First-principles data

Q: What does r2SCAN meta-GGA give for IrCuZn₂ [No. 123]?
A: The permittivity at 633 nm (ε1) is -0.23 and the permittivity at 633 nm (ε2) is 13.

Q: What does r2SCAN meta-GGA give for BaMg₄Si₂ [No. 65]?
A: The permittivity at 633 nm (ε1) is 7.0 and the permittivity at 633 nm (ε2) is 29.

Q: What does r2SCAN meta-GGA give for SrNi₂In [No. 160]?
A: The permittivity at 633 nm (ε1) is -7.8 and the permittivity at 633 nm (ε2) is 15.

Q: What does r2SCAN meta-GGA give for Sc2Mg3Ru [P4/mmm]?
A: The permittivity at 633 nm (ε1) is -13 and the permittivity at 633 nm (ε2) is 21.

Task: estimate the r2SCAN+rVV10 result for La₆PSe₂S₃ [No. 12].
Answer: permittivity at 633 nm (ε1) -0.55 and permittivity at 633 nm (ε2) 1.8

Q: What does r2SCAN meta-GGA give for Mg2NiRhSb2 [Ibam]?
A: The permittivity at 633 nm (ε1) is 3.4 and the permittivity at 633 nm (ε2) is 8.4.

Task: estimate the r2SCAN meta-GGA result for NiPd₃Ge₂ [No. 72].
Answer: permittivity at 633 nm (ε1) -4.4 and permittivity at 633 nm (ε2) 20

Q: What does r2SCAN meta-GGA give for RhPt2 [P-3m1]?
A: The permittivity at 633 nm (ε1) is -26 and the permittivity at 633 nm (ε2) is 23.

Task: estimate the r2SCAN meta-GGA result for ZrIrZn₂ [No. 59].
Answer: permittivity at 633 nm (ε1) 11 and permittivity at 633 nm (ε2) 24

Q: What does r2SCAN meta-GGA give for Sc₆SiAs₂Te₃ [No. 12]?
A: The permittivity at 633 nm (ε1) is 7.0 and the permittivity at 633 nm (ε2) is 11.

Q: What does r2SCAN meta-GGA give for TaPd₂ [No. 71]?
A: The permittivity at 633 nm (ε1) is 6.7 and the permittivity at 633 nm (ε2) is 18.

Q: What does r2SCAN meta-GGA give for BaAg2Zn5 [Immm]?
A: The permittivity at 633 nm (ε1) is -19 and the permittivity at 633 nm (ε2) is 18.